crystal & symmetry & system & theory & remark & result \\
\hline
tetragonal Al$_2$InSc$_2$N$_5$ & I4mm & yttrium dopant on a scandium site (site 2 of 2), 1 in 10 & HSE06 & doubtful: the cells may differ in a second way, such as a distortion that only some of them made, so their differences needn't come from the stated change & theoretical widest gap near the Fermi level 2.022 eV; theoretical gap between filled and empty levels 2.022 eV \\
tetragonal CaSrB$_4$C$_4$ & I422 & - & PBEsol & - & longitudinal speed of sound in a polycrystal 9.004 km/s; transverse speed of sound in a polycrystal 5.421 km/s; elastic Debye temperature 801.4 K \\
monoclinic GaIn$_3$PAs$_3$(0 1 0) surface & Cm & 8.4 Å film & r²SCAN & - & surface energy 0.59 J/m² \\
hexagonal AuTa$_4$C$_2$As & P-6m2 & - & r²SCAN & - & lattice constant a 3.257 Å; lattice constant c 12.62 Å; density 14.61 g/cm³; mean distance to the nearest neighbour 2.334 Å; shortest distance between two atoms 2.181 Å \\
hexagonal HgO & - & cobalt dopant on a mercury site, 1 in 12 & MS-B86bl & - & theoretical gap between filled and empty levels 0.308 eV \\
tetragonal Ac$_2$MgO$_4$ & I4/mmm & nitrogen dopant on an oxygen site (next to 2 Mg), 1 in 20 & TASK & - & net spin moment of the cell 0.998 μB; largest spin moment on one atom 0.570 μB \\
chalcopyrite AgInS2 & I-42d & As substituting for In, 1 in 10 & r²SCAN & - & lattice constant a 5.895 Å; lattice constant c 11.33 Å; mean distance from the doped site to its 4 nearest neighbours 2.481 Å; change in volume per atom -0.025 % \\
orthorhombic CaBaGe & Pnma & - & PBEsol & - & volume 32.1 Å³ per atom \\